Computed values

DFT (LDA) gives Ni2AuAg [Fm-3m] (on the lattice of Ni2AuSn) (remark: without LO-TO splitting) a maximum zone-center phonon frequency (no LO-TO splitting) of 201 cm-1.

PET-OMat-S (machine-learned potential) gives Y3Ru2Zn [P4/mmm] (remark: without LO-TO splitting) a maximum zone-center phonon frequency (no LO-TO splitting) of 194 cm-1.

hybrid DFT (HSE06) predicts that tetragonal ordered Sr₀.₅Ca₀.₅ZrN₂ [P4mm] (on the lattice of SrCaTi2N4) (remark: without LO-TO splitting) has a maximum zone-center phonon frequency (no LO-TO splitting) of 914 cm-1.

DFT (r2SCAN) gives hexagonal AgCuNb [P6₃/mmc] (remark: without LO-TO splitting) a maximum zone-center phonon frequency (no LO-TO splitting) of 238 cm-1.

r2SCAN+D3(BJ)-ATM predicts that monoclinic ordered CaZr₀.₅Ti₀.₅O₃ [C2/m] (on the lattice of Sr2ZrTiO6) (remark: without LO-TO splitting) has a maximum zone-center phonon frequency (no LO-TO splitting) of 755 cm-1.

PET-MAD-S 1.6 (machine-learned potential) predicts that tetragonal MgSrSi₃ [I-4m2] (remark: without LO-TO splitting) has a maximum zone-center phonon frequency (no LO-TO splitting) of 359 cm-1.

DFT (LDA) gives cubic AlIrMnTa [F-43m] (+0.75% uniaxial strain along [111]) (remark: without LO-TO splitting) a maximum zone-center phonon frequency (no LO-TO splitting) of 320 cm-1.

DFT-PBEsol gives tetragonal Ba₄AsTe₂I [I4/mmm] (remark: without LO-TO splitting) a maximum zone-center phonon frequency (no LO-TO splitting) of 147 cm-1.

hybrid DFT (HSE06) predicts that Pt2B [P63/mmc] (+1.12% shear strain between [0001] and [11-20]) (remark: without LO-TO splitting) has a maximum zone-center phonon frequency (no LO-TO splitting) of 539 cm-1.

MACE-MPA-0 (machine-learned potential) gives tetragonal VHf₃C₂N₂ [P4mm] (remark: without LO-TO splitting) a maximum zone-center phonon frequency (no LO-TO splitting) of 575 cm-1.

DFT-PBEsol predicts that tetragonal HgNiYGe₂ [I-4m2] (remark: without LO-TO splitting) has a maximum zone-center phonon frequency (no LO-TO splitting) of 277 cm-1.

r2SCAN+D3(BJ) predicts that monoclinic Au₄H₄SeS₃ [Cm] (-2.4% biaxial strain in the (100) plane, other dimensions held) (remark: without LO-TO splitting) has a maximum zone-center phonon frequency (no LO-TO splitting) of 2474 cm-1.